Computed values

A surface Al atom (bonded to 6 O; 0.7 Å below the adsorbate-free surface's top heavy atom) beside the adsorbed product of the step SiMe3(NMe2) → SiMe3* + NMe2* on bare α-Al2O3(0001) (coverage 0.73 per nm²) was studied in r2SCAN ΔSCF on r2SCAN+rVV10 geometries (remark: its lab check passed, but had no case like this; the product may have lower forms), where its XPS chemical shift of Al 2p3/2 from the substrate component equals -0.13 eV, its Al 2p3/2 XPS shift due to initial-state effects, measured from the substrate's own peak equals -0.21 eV and its relaxation contribution to the Al 2p3/2 chemical shift with respect to the substrate peak equals 0.08 eV.

An Al atom (in AlBr2; bonded to 2 Br, and to 3 N of the surface) of the adsorbed product of the step N-H* + AlBr3 → N-AlBr2* + HBr on AlN(10-10), with one NH2 on each top Al and one H on each top N (coverage 1.08 per nm²) was studied in HSE06 ΔSCF on r2SCAN+rVV10 geometries (remark: not checked against measurements; the product may have lower forms), where its Al 2p3/2 core-level shift with respect to Al bound to 3 Br atoms in gaseous AlBr<sub>3</sub> equals -3.67 eV.

A surface Al atom (bonded to 6 Ni and 3 Al, and to Cl of the adsorbate; 0.1 Å above the adsorbate-free surface's top heavy atom; one of 4 alike) beside intact adsorbed SnCl4 on bare NiAl(110) (coverage 1.08 per nm²) was studied in PBEsol ΔSCF on r2SCAN+rVV10 geometries (remark: its lab check passed, but had no case like this; partly dissociated, with a bond stretched by over 18%; at best metastable, as a reacted form is lower), where its XPS chemical shift of Al 2p3/2 from the substrate component equals 0.32 eV.

Within r2SCAN ΔSCF on r2SCAN+rVV10 geometries, a surface Al atom (bonded to 6 Ru and 2 Al, and to O of the adsorbate; level with the adsorbate-free surface's top heavy atom; one of 3 alike) beside reacted O3 (split into 3 × O (on Al and Ru)) on pristine RuAl (110) facet (adsorbed at an areal density of 1.00/nm²) (remark: its lab check passed, but had no case like this; other products may be lower) is found to have a XPS chemical shift of Al 2p3/2 from the substrate component of 0.30 eV, an Al 2p3/2 XPS shift due to initial-state effects, measured from the substrate's own peak of 0.27 eV and a relaxation contribution to the Al 2p3/2 chemical shift with respect to the substrate peak of 0.03 eV.